WC predicts that AlCuO2 [R-3m] has a median optical excitation energy of 6.463 eV.